First-principles data

Crystal & Symmetry & Functional & Remark & Elastic stiffness coefficient c44 [GPa] & Voigt-Reuss-Hill Poisson ratio ν_VRH & Longitudinal wave velocity of the polycrystalline aggregate [km/s] & Polycrystalline shear wave velocity [km/s] & θ_D from the mean sound velocity [K] & measured \\
\hline
rocksalt vanadium(IV) carbide & Fm-3m & DFT-PBE & - & 188.4 & 0.219 & 10.06 & 6.033 & 955.9 & Poisson's ratio 0.22 (cubic) \\
ZrSi5N8 & I-4 & GFN1-xTB (tight binding) & doubtful: the cell is unstable against strain in DFT & 74.84 & 0.361 & 8.598 & 4.005 & 603.4 & - \\
ordered Ta0.2Nb0.8N & P-6m2 & MACE-MPA-0 (machine-learned potential) & - & 131.7 & 0.312 & 8.217 & 4.299 & 645.5 & - \\
ErNbO2 & R-3m & MACE-MPA-0 (machine-learned potential) & - & 131.3 & 0.317 & 6.398 & 3.309 & 478.1 & - \\